First-principles data

r²SCAN+SOC predicts that Ga6PN3Sb2 [Cm] (remark: doubtful: it includes the strain energy of another functional's geometry) has a mixing enthalpy with respect to Cm Ga$_3$P$_2$Sb and Cm Ga$_3$N$_2$Sb of 147.4 meV atom⁻¹.